Calculated properties

Q: What does VASP (PBEsol with hybrid band edges) give for SnS:Na,Pb ([Na] = 10^19.43 cm⁻³, [Pb] = 10^19.4 cm⁻³) grown at 300 °C with anion share 1 (remark: in holes, at the solubility limit)?
A: The log10 of the doping limit per cm³ is 19.71.

Task: estimate the VASP (PBEsol with hybrid band edges) result for gallium-doped germanium grown at 900 °C with a dopant concentration of 10^20.47 cm⁻³ (remark: in holes, at the solubility limit).
Answer: log10 of the doping limit per cm³ 20.67

Task: estimate the VASP (PBEsol with hybrid band edges) result for GaSe, doped with 10^17.3 cm⁻³ Cd and 10^19.5 cm⁻³ Te, grown at 750 °C with anion share 0.85 (remark: in holes, at the solubility limit).
Answer: log10 of the doping limit per cm³ 16.27

Q: What does VASP (PBEsol with hybrid band edges) give for GaAs–GaP alloy (40% GaP) doped with Be to 10^17.9 cm⁻³ and grown at 1000 °C at anion share 0.7 (remark: in holes, at the solubility limit)?
A: The log10 of the doping limit per cm³ is 19.88.

Q: What does our DFT code (r2SCAN) give for GaAs, doped with 10^20.7 cm⁻³ Zn, grown at 1000 °C with anion share 0.48 (remark: in holes, at the solubility limit)?
A: The log10 of the doping limit per cm³ is 20.74.

Q: What does VASP (PBEsol with hybrid band edges) give for MoS2:As ([As] = 10^18.35 cm⁻³, growth temperature 675 °C, anion share 1) (remark: in holes, at the solubility limit)?
A: The log10 of the doping limit per cm³ is 12.59.

Q: What does VASP (PBEsol with hybrid band edges) give for ZnTe:As ([As] = 10^16.9 cm⁻³, growth temperature 450 °C, anion share 0.3) (remark: in holes, at the solubility limit)?
A: The log10 of the doping limit per cm³ is 17.67.

Q: What does our DFT code (r2SCAN) give for MoS2 with 30% WS2, doped with 10^20.7 cm⁻³ Nb, grown at 800 °C with anion share 1 and 10^−4 bar of hydrogen, annealed at 675 °C (remark: hydrogen from H2 or its compound with the anion, whichever gives it the lower chemical potential; in holes, at the solubility limit)?
A: The log10 of the doping limit per cm³ is 20.47.

Task: estimate the VASP (PBEsol with hybrid band edges) result for the 4H polytype of SiC containing 10^17 Al dopant atoms/cm³ after 1400 °C growth in a 10^−1 bar hydrogen ambient with anion share 1 followed by annealing at 1200 °C (remark: hydrogen from H2 or its compound with the anion, whichever gives it the lower chemical potential; in holes, at the solubility limit).
Answer: log10 of the doping limit per cm³ 16.64

Task: estimate the DFT code (r2SCAN) result for CuGaSe2:Be (N_Be = 10^16 cm⁻³, T_growth = 950 °C, anion share = 0.5, Cu share = 1) (remark: in holes, at the solubility limit).
Answer: log10 of the doping limit per cm³ 20.99

Task: estimate the VASP (PBEsol with hybrid band edges) result for SnSe with 20% SnS, doped with 10^18.8 cm⁻³ Na, grown at 400 °C with anion share 1 (remark: in holes, at the solubility limit).
Answer: log10 of the doping limit per cm³ 19.83

Task: estimate the VASP (PBEsol with hybrid band edges) result for WS2–MoS2 alloy (5% MoS2) doped with Nb to 10^20.6 cm⁻³ and grown at 900 °C at anion share 0.87 (remark: in holes, at the solubility limit).
Answer: log10 of the doping limit per cm³ 19.99